First-principles data

α-cristobalite SiO2(101) with 4.9 single silanols per nm², reaction O-SnMe3* + H2O → O-SnMe2(OH)* + CH4 (co-reactant's ligand exchange; following O-H* + SnMe4 → O-SnMe3* + CH4; the grafted Sn is bonded to one O of the surface), 1.63 nm² cell / HSE06-D3(BJ)//r2SCAN+rVV10 (remark: not checked against measurements) / adsorption energy before reaction (negative if bound): -0.73 eV / reaction energy (from the separated reactants to the separated products): -0.78 eV / reaction energy (from the separated reactants to the adsorbed products, before desorption): -0.89 eV / desorption energy of the gaseous product: 0.10 eV
H-covered Ge(110), reaction GaCl3(g) + H* → GaCl2* + HCl(g) (exchange with a surface group; the two bonds swap partners) at a surface Ge atom, 1.36 nm² cell / RPBE//r2SCAN+rVV10 (remark: not checked against measurements) / adsorption energy before reaction (negative if bound): 0.05 eV / reaction energy (from the separated reactants to the separated products): 0.38 eV / reaction energy (from the separated reactants to the adsorbed products, before desorption): 0.54 eV / desorption energy of the gaseous product: -0.16 eV
F/NH-terminated β-Si3N4(0001) (6.0 F/nm², 6.0 NH/nm²), ligand transfer F* + SiHCl(CH3)2 → Cl* + SiHF(CH3)2, which hands Cl to a top Si atom (originally bonded to 3 N and 1 F), 1.50 nm² slab cell / ωB97M-V//r2SCAN+rVV10 with a CCSD(T) cluster correction (remark: not checked against measurements) / adsorption energy before reaction (negative if bound): -0.57 eV / reaction energy (from the separated reactants to the separated products): 0.24 eV / reaction energy (from the separated reactants to the adsorbed products, before desorption): -0.25 eV / desorption energy of the gaseous product: 0.49 eV